Computed values

With DFT (LDA), we obtain for an isolated sheet of In$_{3}$AlGa$_{2}$Se$_{6}$ (indium aluminum gallium selenide) (remark: doubtful: it includes the strain energy of another functional's geometry) a formation energy of -0.5 eV per atom.